HSE06 predicts that an interstitial Cl atom in S3SeZn4 in P-43m, #215 (atomically ordered alloy) (remark: the guest may have taken a host atom's site) has a r_min(Cl–Zn), charge state q = +1 of 2.37 Å.